Calculated properties

compound & system & functional & remark & initial-state Ga 1s core-level binding energy shift relative to the Ga average in the defect-free film [eV] & defect-induced initial-state shift in the Ga 1s binding energy of the same atom [eV] \\
\hline
a-InGaZnO$_4$ obtained at a quenching rate of 3 K ps⁻¹ & Ga atom (bonded to 4 O; 2.43 Å from the defect) at interstitial H (charge -1; as a hydroxyl; nearest metals Ga at 2.4 Å, Zn at 2.5 Å, Zn at 2.6 Å, In at 2.7 Å and In at 2.8 Å) & r2SCAN & not checked against measurements; a learned potential made the glass; metals trap two of the electrons, and in HSE06 such forms are almost never as stable as charge +1; includes a lasting rearrangement of the glass; without the cell's charged background, about 0.2 eV higher per unit of positive charge; with the core hole its sign may differ & 0.30 & 0.13 \\